compound, space group, case, functional, remark, e²qQ/h for ⁶⁹Ga [MHz], N↑ − N↓ in the atom's Voronoi cell [electrons]
wurtzite GaN, P63mc, "As on N's site next to Fe on Ga's site, charge +2, spin 5/2, about Cs symmetry, nucleus: Ga with 4 N at 1.95 to 1.96 Å, 5.81 Å from the atom with the most spin", DD-PBE0 on HSE06 geometries, a state with opposed spins is lower; not HSE06's ground state, 3.95, -0.001
beta-Ga2O3, C2/m, "C on O's site next to Sn on Ga's site, charge 0, spin 1/2, on the Ga site with 6 O at a mean 2.00 Å and the O site with 3 Ga at a mean 1.87 Å, about Cs symmetry, nucleus: Ga with 3 O at 1.86 to 1.89 Å and 1 C at 1.87 Å, 1.87 Å from the atom with the most spin, mean of 2 alike", r²SCAN on HSE06 geometries, this charge is never the stable one, -38.5, 0.007